* SrZrCu2 (P4/mmm): DFT-PBEsol elastic Debye temperature 269.0 K
* RbBiIn2Cl6 (R3): DFT-PBEsol elastic Debye temperature 82.78 K
* KGeP (P3m1): DFT (LDA) elastic Debye temperature 320.8 K
* sodium orthotantalate (Na3TaO4) (C2/m): DFT-PBEsol elastic Debye temperature 456.6 K
* CaCdO2 (R-3m): DFT-PBEsol elastic Debye temperature 437.2 K
* CaSb2ZrO6 (R3): DFT-r2SCAN (remark: doubtful) elastic Debye temperature 293.8 K
* magnesium sulfide (MgS) (Pmmn): DFT-PBEsol elastic Debye temperature 311.6 K
* BaCa2Sb2 (P-3m1): DFT-r2SCAN elastic Debye temperature 212.0 K